Computed values

Formula & System & Method & Remark & Sole stable charge state within the Si$_{0.75}$Ge$_{0.25}$ band gap [e] \\
\hline
In on Si's site near the interface of pseudomorphic Si0.75Ge0.25 on Si(001) & 3.4 Å into the Si from interface 1 & TASK & one site in one model; shallow levels aren't counted & -1 \\
Ge on Si's site near the interface of SiO2 on Si0.75Ge0.25(001) strained to Si & 1.6 Å into the amorphous SiO2 from interface 2, at a site bonded to 4 O & TASK & one site in one model; shallow levels aren't counted & 0.00 \\